Computed values

Task: estimate the PBEsol on HSE06 geometries result for Cl on O's site next to N on O's site in monoclinic ZrO2 [P21/c] (charge +3, spin 1/2, on the O site with 3 Zr at a mean 2.09 Å and the O site with 3 Zr at a mean 2.09 Å, about C1 symmetry, nucleus: Zr with 7 O at 2.03 to 2.28 Å, 3.1 Å from the atom with the most spin).
Answer: e²qQ/h (⁹¹Zr) -27.4 MHz and site spin magnetisation (Voronoi-cell integration) 0.014 electrons